Rb4Cl3F (space group Pm-3m, cubic) was studied in SevenNet-0 (machine-learned potential) (remark: doubtful: the cell and its end members may not have kept one structure), where its mixing energy relative to RbF and RbCl in the Fm-3m structure equals 57.91 meV/atom.